DFT results

## monoclinic Rb2ThPbS4 (P2/m, #10)
HSE results
computed VBM–CBM gap: 2.62 eV

## InAg4Sn (C2/m)
r²SCAN results
density of electronic states g(E) within roughly 0.2 eV on either side of the Fermi level: 0.283 states/eV per atom

## Sr2AuO2Br (R-3m), on the lattice of Ba2AuO2Br
HSE results
computed smallest direct gap: 3.763 eV

## wurtzite beryllium oxide (P63mc, #186), uniaxial strain ε = -2.25% along [0001]
Tersoff (force field) results
elastic strain energy: 5.825 meV per atom
uniaxial stress (tension positive): -11.25 GPa

## monoclinic InAl2P2As (Cm, #8)
GGA-PBEsol results
lowest ω_opt(Γ) (< 0 if imaginary): 77.29 cm⁻¹
mean clamped-ion dielectric constant: 9.603
average lattice thermal conductivity at 300 K: 21.71 W/(m K)
orientation-averaged phonon thermal conductivity at 300 K for isotopically pure material: 21.75 W/(m K)
static refractive index n(0) averaged over directions: 3.099

## NaAgTe (F-43m)
AM05 results
ΔHf: -0.41 eV atom⁻¹

## orthorhombic In2TeS (Pmn21, #31), uniaxial strain ε = +2% along [001]
r²SCAN results
εs: 16.8

## AlBiS2 (P2/c)
HSE results
remark: doubtful: it includes the strain energy of another functional's geometry
ΔHf: -0.84 eV atom⁻¹